With PW6B95-D3(BJ)//ωB97X-D3(BJ), we obtain for the homogeneous gas-phase protolytic reaction between Ga(C<sub>2</sub>H<sub>5</sub>)I<sub>2</sub> and HI producing GaI<sub>3</sub> and C<sub>2</sub>H<sub>6</sub> a reaction enthalpy at 298 K of -127.8 kJ/mol.

With PBEsol on HSE06 geometries, we obtain for a substitutional F impurity at the O site neighboring a substitutional F impurity at the O site in O<sub>4</sub>SiZr in I4<sub>1</sub>/amd (charge +1, spin 1/2, about C2 symmetry, nucleus: F with 1 Si at 1.66 Å and 2 Zr at 2.32 to 2.51 Å, part of the defect, 2.32 Å from the atom with the most spin, mean of 2 alike) (remark: this charge is never the stable one; in a test radical the isotropic part was over 25% off the all-electron value) an isotropic ¹⁹F hyperfine coupling a of 54.2 MHz and an axial ¹⁹F hyperfine coupling b (A∥ = a + 2b) of 11.2 MHz.